Calculated properties

We ran HSE on the complex formed by a N self-interstitial and substitutional B on the Ga site in alpha-GaN (charge +1, spin 1, about Cs symmetry, nucleus: Ga with 4 N at 1.96 to 2.03 Å, 3.37 Å from the atom with the most spin) (remark: the isotropic part lacks core polarization) and found that its principal value of A(⁶⁹Ga) closest to zero is -9.95 MHz, its middle principal value of A(⁶⁹Ga) by magnitude is -12.7 MHz and its ⁶⁹Ga A-tensor eigenvalue of largest magnitude is -12.9 MHz.
When N on O's site in beta-Ga2O3 (C2/m) (charge 0, spin 1/2, on the O site with 3 Ga at a mean 1.87 Å, about Cs symmetry, nucleus: Ga with 4 O at 1.83 to 1.86 Å, 3.39 Å from the atom with the most spin, mean of 2 alike) is calculated with HSE (remark: the isotropic part lacks core polarization), the principal value of A(⁶⁹Ga) closest to zero is -5.45 MHz, the middle principal value of A(⁶⁹Ga) by magnitude is -6.60 MHz and the ⁶⁹Ga A-tensor eigenvalue of largest magnitude is -6.65 MHz.